Calculated properties

DFT-PBE gives Co5Ge2Si3 (P4/mmm) (+1% biaxial strain in the (001) plane) a cell volume per atom of 11.6 Å³ per atom.